First-principles data

## product complex for the gas-phase ligand-exchange reaction ZrH3F + SiH4 → ZrH4 + SiH3F, S = 0
r²SCAN-D4//ωB97X-D3(BJ) results
remark: not checked against measurements
enthalpy minus the summed enthalpies of the isolated reactants, all at 298 K: 53.3 kJ mol⁻¹

## ordered Hf0.5Zr0.5O2 (#7), Al–H defect pair (Al_{Zr}–H_{i}), μ_tot(q = -1) = 1 μB, μ_tot(q = -2) = 0 μB, q = -1 in a metastable atomic configuration
HSE06 hybrid DFT results
remark: one charge is never the lowest (negative U); such energies were too low in their lab check
vertical emission energy for radiative electron capture at charge state -1: 0.70 eV
vertical defect-to-conduction-band transition energy, initial charge -2: 4.99 eV

## Al3Sc (#221), randomly distributed Ta_Sc substitutional defects, 12% of Sc sites, equivalent to 2.9 per 100 total lattice sites
DFT (PBEsol) results
typical nearest-neighbour Ta–Ta separation: 5.14 Å
typical nearest-neighbor distance from Ta to Sc: 4.03 Å
typical nearest-neighbor distance from Ta to Al: 2.83 Å
typical nearest-neighbour Sc–Sc separation: 4.04 Å
typical nearest-neighbor distance from Sc to Al: 2.86 Å
typical nearest-neighbour Al–Al separation: 2.86 Å

## amorphous In-Ga-O with In:Ga = 1:1, In atom (bonded to 5 O; 2.80 Å from the defect) at an O vacancy (charge +2; the missing O was bonded to 3 In and 1 Ga; nearest metals In at 2.3 Å, Ga at 2.4 Å, In at 2.6 Å, In at 2.8 Å and In at 3.8 Å)
r2SCAN meta-GGA results
remark: such values missed their lab check, which had only other elements; a learned potential made the glass; the sign means little, as η is near 1
¹¹⁵In nuclear quadrupole coupling constant (C_Q): 444 MHz
quadrupolar asymmetry parameter ηQ: 0.97

## Si dangling bond back-bonded to three Si atoms near the HfO2/Si(001) interface, 0.7 Å into the Si from interface 2, the lower (001) face of Si against HfO2, total charge 0, reaction: Si-H + H′2 → Si-H′ + HH′
r²SCAN + harmonic transition-state theory results
remark: one path at one site in one model; only H's modes are counted; no tunnelling; the same calculation in HSE06 missed its lab check
KIE (kH/kD) of the forward reaction at 125 °C: 2.1
KIE (kH/kD) of the forward reaction at 400 °C: 1.9
H/D KIE for the reverse step at 125 °C: 2.7
H/D KIE for the reverse step at 400 °C: 2.0

## diamond(100)-(2×1), with one H on each dimer atom, etch step (*C)2(*CH)CH + H2O(g) → (*C)(*CH)CH(OH) + *CH (H2O breaking the C-C back bond), 1.01 nm² cell
r²SCAN+rVV10 results
remark: its k-points omit Γ, so the gap may be too wide
slab HOMO energy vs. vacuum before the reaction step: -4.66 eV
LUMO level of the slab before the etch step (E_vac = 0): -0.30 eV

## [Sn(C6H5O7)(OH)3]²⁻ + 2 H⁺ + 2 e⁻ ⇌ [Sn(C6H4O7)(H2O)]²⁻ + 2 H2O couple in water, ligand, in any protonation state: citrate
r²SCAN-D4/SMD//B3LYP-D4 with no outer waters results
remark: the same calculation in ωB97M-V/SMD missed its lab check; the method's mean absolute error on like measurements is 0.26 V
standard redox potential (vs. SHE): 0.02 V

## ordered Ga0.875Al0.125As (#216), vanadium-for-Al substitution, ordered alloy, elemental reference states for all atomic chemical potentials
rev-vdW-DF2 with HSE06 band edges results
remark: not checked against measurements
defect formation energy E^f for a mid-gap Fermi level: 1.61 eV
preferred defect charge q with the electron chemical potential at mid-gap: 0.00 e

## t-ZrO2:Tm (P42/nmc) with 6.25% Tm on the cation sublattice and 1.56% charge-compensating V_O on the O sublattice, cell and ions relaxed to zero stress, single Zr30Tm2O63 SQS cell
DFT-LDA results
remark: the same calculation in r2SCAN+rVV10 missed its lab check
ΔE vs. Pca2_1: -21.1 meV per formula unit

## quartz (SiO2) (#154), Hf–N defect pair (Hf_{Si}–N_{O}), charge +2, spin 1/2, about C1 symmetry, nucleus: Si with 3 O at 1.58 to 1.70 Å and 1 N at 1.80 Å, 1.8 Å from the atom with the most spin
HSE06 hybrid DFT results
remark: the isotropic part lacks core polarization
isotropic ²⁹Si hyperfine parameter A_iso: 15.5 MHz
anisotropic part b of the silicon-29 hyperfine interaction (where A∥ = a + 2b): -1.61 MHz

## lone Co adatom at a square-microfaceted A step on Pd(111)
DFT (PBEsol) results
remark: the adatom is metastable, as it's lower once it enters or rearranges the surface
nearest-neighbour distance to Pd at the foot of the step: 2.40 Å
atoms-in-molecules (Bader) charge at the step foot: 0.45 e
unsigned Hirshfeld atomic spin moment at the foot of the step: 2.32 μ_B

## Pd(C2H7NO)2²⁺ (aq), square planar, singlet, ligand bound by 2 alcohol OH and 2 amine N, protonated at coordinated alcohol O ×2; ligand, in any protonation state: ethanolamine
ωB97M-V/SMD//B3LYP-D4 with no outer waters results
energy of the highest occupied molecular orbital: -10.340 eV
LUMO energy level (E_LUMO, potentially a diffuse state): -0.263 eV
continuum solvation energy: -824.6 kJ mol⁻¹
molecular dipole moment referenced to the center of mass: 4.57 D

## amorphous Ga-Zn-O with Ga:Zn = 1:2, O atom (neighbours Ga at 1.89 Å (which has 4 O), Ga at 1.92 Å (4 O), Zn at 2.07 Å (4 O), Zn at 2.25 Å (4 O)), undefected host, quenched structure no. 2, broadening width 1 eV, energies corrected to reproduce the experimental peak in ZnO
r²SCAN with half a core hole results
remark: not checked against measurements; a learned potential made the glass
O K-edge XANES peak height (absolute cross section, peak 1 of 2): 1.35 Mb
O K-edge absorption cross section at the 2nd of 2 peaks: 0.49 Mb

## a shorted capacitor of wurtzite Zn0.67Mg0.33O (0001) between Al-ended IrAl(001) electrodes, 8 cation planes thick, ordered alloy with zigzag chains of the rarer cation, CsCl-type IrAl strained to fit the film, single domain, at the interface that the polarization points toward
r²SCAN+rVV10 results
remark: not checked against measurements; the electrode is strained by up to 6.2%; an interface reacted; the film reconstructed here
N_contacts/A for Mg(film)–Al(electrode): 3.7 per nm²
d_min(Mg_film–Al_electrode): 2.93 Å
mean separation of film Mg and electrode Al atoms in contact across the interface: 3.02 Å

## amorphous In-Ga-O with In:Ga = 1:2, Ga atom (bonded to 5 O; to 4 O without the defect; 2.67 Å from the defect) at interstitial H (charge +1; as a hydroxyl; nearest metals Ga at 2.2 Å, Ga at 2.4 Å, Ga at 2.7 Å, Ga at 2.7 Å and Ga at 2.8 Å)
r2SCAN meta-GGA results
remark: not checked against measurements; a learned potential made the glass; includes a lasting rearrangement of the glass; without the cell's charged background, about 0.2 eV higher per unit of positive charge; with the core hole its sign may differ
initial-state gallium 1s core-electron binding energy minus its mean value in the film without defects: -0.17 eV
change in the atom's initial-state Ga 1s binding energy on introducing the defect: 0.01 eV

## reaction cyclo[CCCHCHCHCH]* → cyclo[CCCCHCHCH]* + H* on Si-terminated tetragonal WSi2(112) precovered with 14.5 Si per nm², 1.24 nm² surface supercell
RPBE//rev-vdW-DF2 results
remark: the surface itself rearranges; the layer rearranges into a lower form than its reference; the barrier may be far too high, as the path may not begin at the reactant's lowest pose; the search may have missed a lower arrangement of the layer
activation barrier for the back reaction starting from separately adsorbed products: 2.03 eV